When the gas-phase reaction GaEt3 + H2S → GaEt2(SH) + C2H6 is calculated with PBE0-D3(BJ), the magnitude of the imaginary vibrational frequency at the first-order saddle point is 1038 cm^-1, the breaking S-H bond length in the transition state is 1.589 Å, the breaking Ga-C bond length in the transition state is 2.155 Å, the transition-state C-H bond length (bond being formed) is 1.549 Å and the transition-state Ga-S bond length (bond being formed) is 2.529 Å.

We ran PBEsol on HSE06 geometries on a substitutional silicon impurity at the nitrogen site in 2H-AlN (charge +1, spin 1, about Cs symmetry) and found that its sum of Al atomic spin populations is 0.47 electrons, its sum of N atomic spin populations is 0.65 electrons and its sum of Si atomic spin populations is 0.89 electrons.

When a substitutional silicon impurity at the hafnium site in monoclinic HfO$_2$ (in the growth that favours it most, with chemical potentials relative to the elements of 0 eV for Si and -2.11 eV for Hf) is calculated with r2SCAN with HSE06 band edges + a polaron self-interaction correction (remark: not checked against measurements), the charge-state +1 formation energy (E$_F$ at the VB maximum) is 1.83 eV.

When substitutional Al on the Ni site in amorphous Ni$_{55}$W$_{45}$ (mean over sites) is calculated with PBEsol on r2SCAN geometries (remark: not checked against measurements; a learned potential made the glass; only 1 site gave a value; sites were chosen for an easy hop of the host's atom), the E$_m$ into a neighbouring V_Ni is 0.05 eV.

When the gas-phase reaction P(OH)2 → P(OH) + OH is calculated with a collision-limit estimate on CCSD(T)//PBE0-D3(BJ) (remark: not checked against measurements), the log10 of an upper bound on the high-pressure rate constant in s⁻¹ at 200 °C is -26.2, the log10 of an upper bound on the high-pressure rate constant in s⁻¹ at 300 °C is -18.7 and the log10 of an upper bound on the high-pressure rate constant in s⁻¹ at 400 °C is -13.4.

We ran transition-state theory on rev-vdW-DF2//r2SCAN+rVV10 on the reaction PH3(g) + H* → PH2* + H2(g) (exchange with a surface group; the two bonds swap partners) at a surface Si atom on H-covered Si(001)-2×1 (2.36 nm² cell) (remark: not checked against measurements) and found that its log10 of the reaction rate per free site in s⁻¹ from the gas at 1 Torr and 400 °C is -10.9, its log10 of the reaction rate per free site in s⁻¹ from the gas at 1 Torr and 600 °C is -7.6, its log10 of the reaction rate per free site in s⁻¹ from the gas at 1 Torr and 800 °C is -5.6 and its log10 of the reaction rate per free site in s⁻¹ from the gas at 1 Torr and 1000 °C is -4.1.

We ran optB88-vdW//rev-vdW-DF2 on the reaction N2* → 2 N* on Si-terminated ZrSi2(021) (axes c < a < b) (remark: not checked against measurements) and found that its reaction energy with each species adsorbed separately is -2.15 eV.

When pseudomorphic cobalt on gold (110) is calculated with RPBE (remark: the same calculation in r2SCAN+rVV10 missed its lab check on wetting; two layers have merged into one denser, buckled layer), the formation energy per atom of monolayer 3 relative to the unstrained bulk metal is -0.15 eV and the energy to add 2 monolayers together from the unstrained bulk metal, per cell with one atom in each is 1.95 eV.

We ran HSE06 on r2SCAN+rVV10 geometries on Pca2₁ Hf$_{0.5}$Zr$_{0.5}$O$_2$ with 6.25% Co on cation sites, compensated by vacancies on 3.12% of O sites (stress-free, one quasi-random Hf15Zr15Co2O62 cell, lowest unconstrained path found for polarization reversal in 32 formula units) and found that its calculated energy gap (at the transition state) is 4.4 eV.

We ran PBEsol + Kubo-Greenwood on randomly placed H atoms on N sites in Ta2N (P-3m1) (6.1 per 100 lattice sites, or 18% of the N sites, atoms at rest, averaged over directions) (remark: not checked against measurements) and found that its residual electrical resistivity is 78.4 micro-ohm cm and its concentration-normalised residual resistivity of the defects is 13 μΩ cm per % of sites.

We ran r2SCAN with semicore states on the 6 Ga atoms in amorphous 5:1:6 indium-gallium-zinc oxide (defect-free, quenched sample 1) (remark: such values missed their lab check; a learned potential made the glass) and found that its avg. ⁷¹Ga QCC magnitude (C_Q, all sites) is 20.1 MHz and its ⟨abs(C_Q)⟩ of ⁷¹Ga over the 5 sites with 4 Ga–O bonds each is 19.3 MHz.

When Mn at the coincidence interface of Cu(111) with Al-terminated wurtzite AlN(0001) (one solute atom per 0.72 nm², matched at 13:9 surface cells, rotated by 13.9°, AlN strained by -2.2% and -2.2%) is calculated with PBEsol (remark: the same calculation in r2SCAN missed its lab check; an idealized interface, with no sites tried inside the AlN; the host has moments that may be an artifact; the conductor would break within itself first; includes a transfer of charge that parted faces wouldn't have), the Rice-Wang strengthening energy per solute atom (positive = strengthening, negative = embrittling), solute remaining on the AlN surface is 0.64 eV.